Simulation summary

* (10-10) Al3PdCa3Ge2 surface (P-62m, No. 189), 18.0 Å film: r2SCAN density of states within about 0.2 eV of the Fermi level 0.481 states/eV per atom
* RhNb7 (R-3m, No. 166), neutral H in an interstitial position (H(i)), 32-atom cell: r2SCAN density of states within about 0.4 eV of the Fermi level 0.799 states/eV per atom